Simulation summary

## Ag2ZrCl6 in R-3, no. 148, +2% biaxial strain in the (0001) plane, other dimensions held
r²SCAN+D3(BJ) results
computed direct gap E_g,dir: 3.079 eV